reaction Ti(N(CH3)2)3(Cp)* → Ti(N(CH3)2)3* + (Cp)* on Al-terminated Al3Ti(110) by rev-vdW-DF2 (remark: the barrier may be too low, as DFT didn't follow the whole path; DFT didn't follow the whole path) -> Ti-C distance in the transition state (breaking bond) 3.38 Å, magnitude of the transition state's imaginary frequency (rigid slab) 46 cm-1, net Bader charge on the adsorbate in the transition state -0.82 e, zero-point correction to the forward barrier -0.11 eV
reaction Ti(cyclo[CCHCHCHCH])(N(CH3)2)3* → Ti(N(CH3)2)3* + cyclo[CCHCHCHCH]* on Si-terminated C49-TiSi2(021) (axes a < c < b) by rev-vdW-DF2 -> Ti-C distance in the transition state (breaking bond) 3.10 Å, magnitude of the transition state's imaginary frequency (rigid slab) 90 cm-1, net Bader charge on the adsorbate in the transition state -1.52 e, zero-point correction to the forward barrier -0.13 eV
reaction Ti(NH2)(Cp)* → Ti(NH2)* + (Cp)* on N/Ti-terminated TiN(100) by rev-vdW-DF2 -> Ti-C distance in the transition state (breaking bond) 3.25 Å, magnitude of the transition state's imaginary frequency (rigid slab) 69 cm-1, net Bader charge on the adsorbate in the transition state -0.23 e, zero-point correction to the forward barrier -0.08 eV
Ti(CH₃)I₃* + H* → TiI₃* + CH₄* on γ-TiAl(110) (Al termination) by rev-vdW-DF2 -> Ti-C distance in the transition state (breaking bond) 2.28 Å, C-H distance in the transition state (forming bond) 1.57 Å, magnitude of the transition state's imaginary frequency (rigid slab) 1172 cm-1, net Bader charge on the adsorbate in the transition state -1.43 e, zero-point correction to the forward barrier -0.04 eV